Calculated properties

* a rearranged form of bare C54-TiSi2(001), after adsorbing 11.5 N per nm², 1.57 nm² cell: r2SCAN+rVV10 (remark: a rebuilt layer, which a real surface needn't reach; from a provisional projection) mean ICOHP of the intact back bonds to Si, Ti before the modification (surface Si bonded to 1 N of the added atoms) -2.21 eV, mean ICOHP of the intact back bonds to Si, Ti after the modification (surface Si bonded to 1 N of the added atoms) -1.85 eV